* non-crystalline In-Zn oxide of metal composition In:Zn = 1:2, Zn atom (bonded to 4 O and 1 H; to 4 O without the defect; 1.84 Å from the defect) at interstitial H (charge -1; as H on metal; nearest metals Zn at 1.6 Å, Zn at 1.8 Å, Zn at 2.3 Å, Zn at 3.1 Å and In at 3.3 Å): r2SCAN meta-GGA (remark: such values missed their lab check; a learned potential made the glass; usually not the lowest form at this charge; includes a lasting rearrangement of the glass) C_Q (e²qQ/h) of ⁶⁷Zn 20.1 MHz, EFG asymmetry parameter η 0.71
* freestanding (010)-oriented monoclinic HfO2 (P21/c) thin film with a thickness of 6 cation layers, 2 HCl adsorbed on each surface per 26 Å² cell: one-shot HSE06 on r2SCAN+rVV10 orbitals and geometries (remark: not checked against measurements; sensitive to the arrangement of H) change in ionization potential relative to the bare film (from the bulk VBM, averaged over both surfaces) 0.18 eV
* CH2CHCHCH* dissociation to CH2CHCHC* + H* at the (10-11) surface of ruthenium: rev-vdW-DF2 C–H distance in the transition state, breaking bond 1.59 angstrom, transition-state imaginary-mode wavenumber with immobile slab atoms, sign dropped 798 cm-1, q_ads(TS), net Bader charge -0.73 e, ΔE_ZPE‡ for the forward reaction -0.12 eV
* gaseous W(SiMe3)F5, name: pentafluoro(trimethylsilyl)tungsten: ωB97M-V//ωB97X-D3(BJ) W 5d contribution to the orbital from which the electron is removed in vertical ionisation 36 %, Si 3p contribution to the orbital from which the electron is removed in vertical ionisation 20 %, F 2p contribution to the orbital from which the electron is removed in vertical ionisation 16 %, C 2p contribution to the orbital from which the electron is removed in vertical ionisation 10 %, W 6s contribution to the orbital from which the electron is removed in vertical ionisation 7 %, H 1s contribution to the orbital from which the electron is removed in vertical ionisation 5 %
* amorphous In-Ga-Zn oxide (In:Ga:Zn = 3:1:2), In atom (neighbours O at 2.06, 2.06, 2.11 and 2.14 Å; nearest metal Zn at 3.19 Å; 2.31 Å from the defect) at an O vacancy (charge +2; the missing O was bonded to 2 In and 1 Ga; nearest metals In at 2.3 Å, In at 2.4 Å, Ga at 2.6 Å, Zn at 3.4 Å and Ga at 3.5 Å): HSE06 ΔSCF on r2SCAN geometries (remark: not checked against measurements; a learned potential made the glass; without the cell's charged background, about 0.2 eV higher per unit of positive charge) In 3d core-level shift (CLS) from the mean In binding energy in the pristine film 0.98 eV
* TaC (tantalum(IV) carbide) (No. 225), Cu impurity, chemical-potential range limited by precipitation of the pure elements or by vacancies forming spontaneously, without other compounds as competing phases: optB86b-vdW on r2SCAN geometries (remark: the same calculation in r2SCAN missed its lab check) equilibrium activation energy for diffusion by the Ta vacancy mechanism, relative to its most stable site (Ta-rich limit) 8.09 eV, activation energy for C-vacancy-mediated diffusion at equilibrium under Ta-rich conditions, referenced to the most stable site 2.79 eV, activation energy for Ta-vacancy-mediated diffusion at equilibrium under C-rich conditions, referenced to the most stable site 6.74 eV, equilibrium activation energy for diffusion by the C vacancy mechanism, relative to its most stable site (C-rich limit) 3.83 eV
* short-circuited Mo(110)/Hf0.5Zr0.5O2(001)/Mo(110) capacitor with a polar Pca2_1 film, 8 cation planes thick, ordered alloy, bcc Mo strained to fit the film, abrupt single-domain model, polarization counted from cubic fluorite, with Nb in place of all the outermost cations and 1/2 O added for each outermost cation at its top interface, polarized away from the top interface: HSE06 band edges on the r2SCAN+rVV10 line-up (remark: this method missed its lab check) electron Schottky barrier height with polarization pointing away from the interface 2.49 eV, electron injection barrier at the electrode to which the polarization points 1.88 eV, Schottky barrier for holes ΦBp (P away from the contact) 3.27 eV, hole SBH at the interface on the head side of the polarization vector 3.89 eV
* OH-terminated α-quartz SiO2(0001) with 9.7 geminal OH groups per nm², ordered monolayer of the aminosilane C15H35NOSi (O-H* + R-SiMe2(NMe2) → O-SiMe2R* + HNMe2, R = 11-hydroxyundecyl): optB88-vdW on rev-vdW-DF2 geometries (remark: this kind of calculation missed its lab check) energetically most favorable coverage on a per-molecule basis (out of 1.95, 2.44 and 3.25) 2.44 molecules/nm²
* wurtzite-type Zn0.67Mg0.33O containing Al at 12.5% of cation sites and charge-balancing cation vacancies at 6.25% of cation sites, σ = 0, monodomain, single SQS configuration, Zn23Mg16Al6O48: r2SCAN+rVV10 (remark: this method missed its lab check) piezoelectric coefficient d33 20.9 pm/V, piezoelectric coefficient d31 -8.5 pm/V, piezoelectric coefficient d15 -10.0 pm/V, effective piezoelectric coefficient d33,f of a clamped film along c 10.63 pm/V
* amorphous Si3N4, surface groups: 4.3 NH2/nm² + 4.3 NH/nm², reaction N-H* + SiPh(OMe)3 → N-SiPh(OMe)2* + MeOH (SiPh(OMe)3 = trimethoxy(phenyl)silane), slab cell with a surface area of 1.16 nm²: r2SCAN+rVV10 (remark: not checked against measurements; its edge-sharing tetrahedra may be unusually reactive; one patch of a glass that a learned potential made; the slab has a lower form) ΔE, separated reactants → adsorbed products -0.64 eV, ΔEr for non-interacting reactants going to non-interacting products -0.40 eV, desorption energy E_des of the gas-phase product 0.24 eV
* amorphous In-Zn oxide (In:Zn = 1:3), O atom (bonded to 3 In and 1 Zn; 3.95 Å from the defect) at an O vacancy holding one H (charge +1; as H on metal; the missing O was bonded to 3 In and 1 Zn; nearest metals Zn at 2.0 Å, In at 2.1 Å, In at 2.2 Å, In at 2.7 Å and Zn at 2.8 Å): r2SCAN meta-GGA (remark: not checked against measurements; a learned potential made the glass; without the cell's charged background, about 0.2 eV higher per unit of positive charge; with the core hole its sign may differ) initial-state chemical shift of the O 1s binding energy from its mean in the defect-free film 0.06 eV, ΔEB(O 1s, initial state) with respect to the same site in the defect-free cell 0.09 eV
* hexagonal lanthanum sesquioxide (No. 164), carbon replacing oxygen, substitutional 1a site bonded to 6 La and 6 O, mean bond length at the site 2.94 Å, atoms exchanged with the pure elemental phases: HSE06 hybrid DFT (remark: not checked against measurements) formation energy with the Fermi level at midgap 7.58 eV, favored charge state for the Fermi level at the gap center 2 e, formation energy in the +4 charge state with the Fermi level at the valence band maximum -2.89 eV, formation energy in the +2 charge state with the Fermi level at the valence band maximum 2.31 eV, formation energy in the +1 charge state with the Fermi level at the valence band maximum 5.29 eV, formation energy in the 0 charge state with the Fermi level at the valence band maximum 8.29 eV
* In-Ga-Zn oxide (amorphous, 1:3:6 metal atomic ratio), Ga atom (with a share of the trapped electrons; neighbours O at 1.82, 1.88 and 1.93 Å; nearest metal Ga at 2.35 Å; 4.18 Å from the defect) at interstitial H (charge -1; as a hydroxyl; nearest metals Zn at 2.3 Å, Zn at 2.4 Å, Ga at 2.4 Å, Zn at 2.7 Å and Zn at 2.9 Å): r2SCAN meta-GGA (remark: a learned potential made the glass; metals trap two of the electrons, and in HSE06 such forms are almost never as stable as charge +1) additional s electron count in the atom's sphere compared with its defect-free value 0.08
* OSG (SiCOH) with one methyl group per three Si atoms (modeled as Si30C10O55H30), one Xe atom, lowest-energy interstitial site of one cell, centre 3.25 Å from the nearest pristine host atom, shortest contact with the host Xe···H 3.30 Å: r2SCAN+rVV10 (remark: not checked against measurements; the glass is a bond-switching model) E_sol (vs. free gas, < 0 if bound) -0.35 eV, E_sol(with ZPE) − E_sol(without ZPE) 0.01 eV
* gas-phase dissociative electron attachment e⁻ + SiMe2 → SiMe⁻ + CH3: B2GP-PLYP-D3(BJ)//ωB97X-D3(BJ) (remark: not checked against measurements) 0 K thermochemical threshold energy 2.31 eV
* amorphous In-Y oxide (In:Y = 5:1): DD-PBE0 (remark: a learned potential made the glass; not checked against measurements) high-frequency dielectric constant 4.03
* WO3(001) (monoclinic phase, bare surface), etch step NF3(g) → 2 F (each on 1 W) + NF (on 1 O) (NF3 breaking its N-F bond), A = 1.08 nm² per surface cell: RPBE//r2SCAN+rVV10 (remark: not checked against measurements) reaction barrier with respect to the adsorbed reactant 0.81 eV, transition-state energy vs. reactants at infinite separation 1.14 eV, reverse reaction barrier 1.94 eV, Ea,overall (largest rise from any state to a later one) 1.14 eV
* H2S/InP(100)-(2×2), P dimers with one H apiece, 0.72 intact molecules per nm²: RPBE-D3//r2SCAN+rVV10 (remark: not checked against measurements) adsorption energy E_ads (negative = exothermic) -0.36 eV
* gas-phase reaction B(OMe)3 → B(OMe)2 + OMe: a collision-limit estimate on ωB97M(2)//PBE0-D3(BJ) (remark: not checked against measurements) upper-bound log10 k(p→∞) at 200 °C, with k in s⁻¹ -42.6, upper-bound log10 k(p→∞) at 300 °C, with k in s⁻¹ -31.7, upper-bound log10 k(p→∞) at 400 °C, with k in s⁻¹ -24.1
* 3C-SiC (F-43m), Ni on Si's site, in its lowest form at each charge: HSE06 hybrid DFT (remark: not checked against measurements) ΔEf (q = +1, EF = E_VBM) at a hydrostatic volume change ΔV/V0 = -1.5% 13 meV, ΔEf (q = +1, EF = E_VBM) at a hydrostatic volume change ΔV/V0 = +1.5% -15 meV, E_f(ε) − E_f(0) for charge state q = +1 with EF at the VBM, biaxial strain ε = -2% in the (001) plane, most favorable orientation -95 meV, E_f(ε) − E_f(0) for charge state q = +1 with EF at the VBM, biaxial strain ε = +2% in the (001) plane, most favorable orientation 26 meV, formation energy at -1% strain under [110] uniaxial stress relative to the unstrained crystal, charge state +1, energetically most favourable orientation, Fermi level at the valence band maximum 30 meV
* aqueous-phase reaction SiH(GeH3)2-SiH3 + HF2⁻ (Si–Si cleavage, SiGe cluster model), 3 additional explicit water molecules, 1 M etchant, direct pathway without an adduct, not the lowest path found: LC-ωPBE-D3(BJ)/SMD//B3LYP-D4 (remark: this method missed its lab check) effective activation Gibbs energy at 25 °C (maximum rise above the lowest preceding minimum, reactants included) 134.2 kJ mol⁻¹
* perovskite SrTiO3 with 1 Ti for Sr and 1 Sr vacancy in 4 formula units, lowest arrangement found, stress-free, space group P1, pseudocubic axes a ≤ b ≤ c, single domain at 0 K and fixed strain: r2SCAN+rVV10 with its own Born charges and ε∞ (remark: this method missed its lab check; omits the quantum motion that keeps real SrTiO3 non-polar) total (electronic + ionic) dielectric constant along a 25.0, static relative permittivity along the b axis 30.4, c-axis static dielectric constant 15.3
* Bi-doped SiGe (F-43m, 3.7×10²⁰ cm⁻³, 1.56% of Si sites substituted), ordered alloy, periodic dopants in charge state q = 0, undoped lattice parameters from r2SCAN, w/o SOC: LAK on r2SCAN geometries (remark: not checked against measurements) EF − E_CBM of the pure host at equal electron concentration with a homogeneous compensating background charge 0.145 eV
* ferroelectric orthorhombic zirconium(IV) oxide, gold replacing zirconium: HSE06 hybrid DFT zero-phonon line for hole capture in charge state -2 2.93 eV, reorganisation energy λ for hole capture by a centre of charge -2 1.24 eV, average phonon energy for hole capture in charge state -2 62 meV, S (Huang–Rhys, lower bound) for h⁺ capture at q = -2 20.2, crossing-point barrier for nonradiative multiphonon hole capture by the center in charge state -2 0.57 eV, luminescence peak if a centre of charge -2 captures a hole radiatively 1.68 eV
* one Xe atom on free-standing graphene with a ten-atom hole (two fused rings) whose 8 rim atoms each carry one H, physically adsorbed: r2SCAN+rVV10 total spin magnetic moment 0.00 μB
* borophosphosilicate glass with a 3:2:14 molar ratio of boron to phosphorus to silicon (model composition Si28B6P4O75), one CO2 molecule, at one cell's bottleneck, in a ring of 5 Si, 1 B, 1 P and 7 O atoms, centred 2.19 Å from the nearest atom of the undisturbed glass, closest contact O to B 2.41 Å: r2SCAN on r2SCAN+rVV10 geometries (remark: not checked against measurements; the glass is a bond-switching model) ETS − E_gas for permeation (TS: highest point of the easiest path through the glass, gas: free-gas reference state) 0.79 eV, percolation barrier for diffusion through the glass, measured from the deepest site 0.97 eV
* Ru2Al3 (No. 139), oxygen trapped by the ruthenium vacancy, nearest neighbors of O: 5 Al: r2SCAN meta-GGA closest O-Al contact 1.80 angstrom, d(O–V_Ru) with the vacancy at the nearest ideal Ru site 1.33 angstrom
* glassy In2O3, O atom (bonded to 4 In at 2.17 to 2.38 Å), quenched, defect-free, sample ID 3: r2SCAN meta-GGA (remark: such values missed their lab check; a learned potential made the glass) ¹⁷O quadrupolar coupling constant C_Q 2.30 MHz, EFG asymmetry parameter η 0.74
* gas-phase reaction Co(allyl)(CO)3 → Co(allyl)(CO)2 + CO: ωB97M-V//PBE0-D3(BJ) (remark: this method missed its lab check) bond dissociation enthalpy (BDE) at 298 K 85.2 kJ mol⁻¹, ΔG_rxn at 298 K and 1 bar 39 kJ mol⁻¹, ΔG_rxn at 500 K and 1 bar 7 kJ mol⁻¹, ΔG_rxn at 700 K and 1 bar -25 kJ mol⁻¹
* solid Ga(py)Cl3, molecular solid crystallizing in P21/c, primitive cell containing 4 formula units: rev-vdW-DF2 average Ga–Cl bond length 2.181 angstrom, average Ga–N bond length 1.987 angstrom, shortest intermolecular d(Cl···H) 2.67 angstrom, shortest intermolecular d(Cl···N) 3.37 angstrom, shortest intermolecular d(Cl···C) 3.48 angstrom, shortest intermolecular d(Ga···Cl) 4.12 angstrom
* gas-phase dissociative electron attachment e⁻ + InH3(PMe3) → InH2(PMe3)⁻ + H: CCSD(T)//ωB97X-D3(BJ) (remark: not checked against measurements) 0 K thermochemical threshold energy 2.15 eV
* SiO2 on Si0.75Ge0.25(001) strained to Si, Si dangling bond (backed by two Si and one Ge, a centre of the Pb family) near the interface, 0.9 Å into the Si0.75Ge0.25 from interface 1, total charge 0, reaction: Si• + H2O → Si-OH + H: HISS (remark: one path at one site in one model; the released atom ends up bonded, not free; not checked against measurements) forward barrier height 1.12 eV